Within MS-PBEl, Al6NiFe5 [Cmmm] is found to have a density of states within about 0.4 eV of the Fermi level of 0.603 states/eV per atom, a spin polarisation near the Fermi level of -46.63 % and a largest spin moment on one atom of 1.052 μB.